compound & system & theory & ground-state partial charge on molybdenum from Bader analysis [e] & Δq$_{Bader}$(Mo) relative to the pristine bulk [e] \\
\hline
2H-MoS$_{2}$ & Ti$_\text{Mo}$–O$_\text{S}$, 2H polytype, at the measured lattice, charge -2, atom: Mo with 1 O at 2.06 Å and 5 S at 2.39 to 2.41 Å, 2.1 Å from the defect & r2SCAN meta-GGA & 1.37 & 0.11 \\